First-principles data

| compound | space group | system | theory | remark | energy of substitution [eV] |
|---|---|---|---|---|---|
| Sr3Mg2Cu2As4 | P-3m1 | Sc substituting for Mg, 1 in 8 | r²SCAN+SOC | doubtful: it includes the strain energy of another functional's geometry | 0.0 |